Simulation summary

1. VPd (P4/nmm), (100) surface, 18.3 Å film: HSE (remark: doubtful: it includes the strain energy of another functional's geometry) surface energy 2.01 J/m2
2. trigonal U2SbN2(11-20) surface (#164), film thickness 7.6 Å: MACE-MPA-0 (machine-learned potential) surface energy 1.06 J/m2
3. monoclinic palladium selenide (Pd5Se2) (#15), (001) surface plane, film thickness 8.2 Å: r²SCAN surface energy 0.89 J/m2
4. monoclinic AgInSeTe(010) surface (#9), film thickness 13.3 Å: r²SCAN surface energy 0.29 J/m2
5. orthorhombic lanthanum zinc gallium germanide (LaZn2GaGe) (#44), (010) surface plane, film thickness 4.3 Å: HSE (remark: doubtful: it includes the strain energy of another functional's geometry) surface energy 1.00 J/m2
6. tetragonal HfNb2CN2(110) surface (#107), film thickness 11.1 Å: HISS (remark: doubtful: it includes the strain energy of another functional's geometry) surface energy 1.56 J/m2
7. tetragonal MgCu2GeSe4(100) surface (#121), film thickness 5.7 Å: HISS (remark: doubtful: it includes the strain energy of another functional's geometry) surface energy 0.41 J/m2
8. tetragonal yttrium scandium indium nitride (YSc2In2N5) (#139), (110) surface plane, film thickness 7.0 Å: r²SCAN surface energy 1.05 J/m2
9. monoclinic CuGaSTe(010) surface (#9), film thickness 8.0 Å: MACE-MPA-0 (machine-learned potential) surface energy 0.27 J/m2
10. hexagonal scandium indium nitride (Sc2InN) (#194), (10-10) surface plane, film thickness 14.0 Å: r²SCAN surface energy 1.76 J/m2
11. Rh5Ge2Si (Pbam), (100) surface, 5.4 Å film: PET-OMat-S (machine-learned potential) surface energy 1.56 J/m2
12. theta-CuGa2(001) surface, film thickness 5.8 Å: HSE (remark: doubtful: it includes the strain energy of another functional's geometry) surface energy 0.97 J/m2